Calculated properties

low-density a-InGaZnO₄ (ρ = 5.53 g/cm³), O atom (bonded to 1 In, 1 Ga and 1 Zn; 2.65 Å from the defect) at an O vacancy (charge 0; the missing O was bonded to 2 In, 1 Ga and 1 Zn; nearest metals Zn at 1.5 Å, Ga at 1.6 Å, In at 2.3 Å, In at 2.6 Å and Zn at 3.8 Å); r²SCAN (remark: such values missed their lab check; a learned potential made the glass); C_Q (e²qQ/h) of ¹⁷O 4.65 MHz; EFG asymmetry parameter η 0.32
α-cristobalite SiO₂(101) slab with single (Q3) silanols at a coverage of 4.9 nm⁻², C atom (in a molecule with no bond to the surface; bonded to 2 H, C and P) of intact adsorbed BuPO3H2, θ = 0.61 nm⁻²; r2SCAN+rVV10; C-H bond distance 1.09 Å; length of the C–C bond 1.53 Å; C-P bond distance 1.79 Å; vertical position with respect to the top non-H surface atom prior to adsorption 3.5 Å